Calculated properties

bare GaN(10-10), ordered monolayer of the thiol C10H5F17S (R-SH → RS* + H*, R = 1H,1H,2H,2H-perfluorodecyl, H* on a surface anion) | r²SCAN+rVV10 on rev-vdW-DF2 geometries (remark: this kind of calculation missed its lab check) | packing density with the lowest energy per molecule (out of 2.03, 2.43 and 3.04) 2.03 molecules/nm²
bare (0001)-oriented rhenium surface, ordered monolayer of the carboxylic acid C5H10O2 (R-COOH → RCOO* + ½ H2, R = butyl) | optB88-vdW on rev-vdW-DF2 geometries (remark: this kind of calculation missed its lab check) | packing density with the lowest energy per molecule (out of 3.81, 4.36 and 5.08) 4.36 molecules/nm²
pristine m-ZrO2(001), ordered monolayer of the phosphonic acid C12H27O3P (R-PO(OH)2 → RPO3H* + H*, R = dodecyl, H* on a surface anion) | optB88-vdW on rev-vdW-DF2 geometries (remark: this kind of calculation missed its lab check; at one density or more, includes a rearrangement of the surface; at one density or more, protons moved, so the layer isn't quite the equation's product) | packing density with the lowest energy per molecule (out of 2.48 and 3.73) 2.48 molecules/nm²
adsorbate-free hexagonal-phase La2O3(0001), ordered monolayer of the amine C6H7N (R-NH2 → RNH2*, R = phenyl) | optB88-vdW on rev-vdW-DF2 geometries (remark: this kind of calculation missed its lab check) | packing density with the lowest energy per molecule (out of 2.99, 3.74 and 4.99) 2.99 molecules/nm²
bare (111)-oriented iridium surface, ordered monolayer of the carboxylic acid C12H24O2 (R-COOH → RCOO* + ½ H2, R = undecyl) | optB88-vdW on rev-vdW-DF2 geometries (remark: this kind of calculation missed its lab check) | packing density with the lowest energy per molecule (out of 3.93, 4.49 and 5.24) 4.49 molecules/nm²
bare (111)-oriented gold surface, ordered monolayer of the amine C6H7N (R-NH2 → RNH2*, R = phenyl) | rev-vdW-DF2 (remark: this kind of calculation missed its lab check; without the herringbone reconstruction; at one density or more, no molecule is bonded to the surface; at one density or more, not every molecule is bonded to the surface) | packing density with the lowest energy per molecule (out of 3.43, 3.92 and 4.58) 3.92 molecules/nm²
unpassivated tetragonal W2N(001) slab with the β-Mo2N structure, ordered monolayer of the amine C8H19N (R-NH2 → RNH2*, R = octyl) | r²SCAN+rVV10 on rev-vdW-DF2 geometries (remark: this kind of calculation missed its lab check) | packing density with the lowest energy per molecule (out of 3.64 and 5.46) 3.64 molecules/nm²
bare (111)-oriented silver surface, ordered monolayer of the sulfonic acid C12H26O3S (R-SO3H → RSO3* + ½ H2, R = dodecyl) | r²SCAN+rVV10 on rev-vdW-DF2 geometries (remark: this kind of calculation missed its lab check) | packing density with the lowest energy per molecule (out of 3.47, 3.97 and 4.63) 4.63 molecules/nm²
pristine m-HfO2(001), ordered monolayer of the alcohol C10H5F17O (R-OH → RO* + H*, R = 1H,1H,2H,2H-perfluorodecyl, H* on a surface anion) | r²SCAN+rVV10 on rev-vdW-DF2 geometries (remark: this kind of calculation missed its lab check; at one density or more, the reference surface relaxed to a lower form) | packing density with the lowest energy per molecule (out of 1.9, 2.53 and 3.79) 1.90 molecules/nm²
pristine TiN(100), ordered monolayer of the carboxylic acid C19H38O2 (R-COOH → RCOO* + ½ H2, R = octadecyl) | BEEF-vdW on rev-vdW-DF2 geometries (remark: this kind of calculation missed its lab check) | packing density with the lowest energy per molecule (out of 3.2, 3.74 and 4.48) 4.48 molecules/nm²
bare Mo2N(001) in its β phase, ordered monolayer of the thiol C18H38S (R-SH → RS* + ½ H2, R = octadecyl) | rev-vdW-DF2 (remark: this kind of calculation missed its lab check; r2SCAN+rVV10's magnetism here may be an artefact) | packing density with the lowest energy per molecule (out of 3.69 and 5.54) 3.69 molecules/nm²
bare (0001)-oriented cobalt surface, ordered monolayer of the thiol C12H26S (R-SH → RS* + ½ H2, R = dodecyl) | r²SCAN+rVV10 on rev-vdW-DF2 geometries (remark: this kind of calculation missed its lab check) | packing density with the lowest energy per molecule (out of 3.81, 4.76 and 5.44) 5.44 molecules/nm²
bare (111)-oriented nickel surface, ordered monolayer of the carboxylic acid C13H23F3O2 (R-COOH → RCOO* + ½ H2, R = 12,12,12-trifluorododecyl) | r²SCAN+rVV10 on rev-vdW-DF2 geometries (remark: this kind of calculation missed its lab check) | packing density with the lowest energy per molecule (out of 3.21, 3.85 and 4.81) 3.85 molecules/nm²
bare (110)-oriented tungsten surface, ordered monolayer of the sulfonic acid C18H38O3S (R-SO3H → RSO3* + ½ H2, R = octadecyl) | optB88-vdW on rev-vdW-DF2 geometries (remark: this kind of calculation missed its lab check) | packing density with the lowest energy per molecule (out of 3.54, 4.04 and 4.72) 4.72 molecules/nm²
bare (110)-oriented copper surface, ordered monolayer of the amine C6H7N (R-NH2 → RNH2*, R = phenyl) | optB88-vdW on rev-vdW-DF2 geometries (remark: this kind of calculation missed its lab check) | packing density with the lowest energy per molecule (out of 3.19, 3.72 and 4.46) 3.19 molecules/nm²
pristine (110) surface of rutile TiO2, ordered monolayer of the carboxylic acid C12H24O2 (R-COOH → RCOO* + H*, R = undecyl, H* on a surface anion) | optB88-vdW on rev-vdW-DF2 geometries (remark: this kind of calculation missed its lab check; sensitive to the slab's thickness; at one density or more, not every molecule is bonded to the surface; at one density or more, protons moved, so the layer isn't quite the equation's product) | packing density with the lowest energy per molecule (out of 2.61, 3.49 and 5.23) 2.61 molecules/nm²